Simulation summary

A Ga atom (bonded to 4 O; 3.77 Å from the defect) at an O vacancy holding one H (charge -1; as H on metal; the missing O was bonded to 1 In, 1 Ga and 1 Zn; nearest metals Ga at 1.8 Å, Zn at 2.1 Å, In at 2.3 Å, Zn at 2.9 Å and Zn at 3.2 Å) in InGaZnO4 in a low-density amorphous state at 5.24 g/cm³ was studied in r²SCAN (remark: not checked against measurements; a learned potential made the glass; it may ionize in a larger cell; metals trap two of the electrons, and in HSE06 such forms are almost never as stable as charge +1; without the cell's charged background, about 0.2 eV higher per unit of positive charge; with the core hole its sign may differ), where its Ga 1s binding energy shift without final-state effects, relative to the Ga average in the defect-free film equals -0.08 eV and its Ga 1s binding energy shift in the initial-state approximation, relative to the same atom without the defect equals 0.21 eV.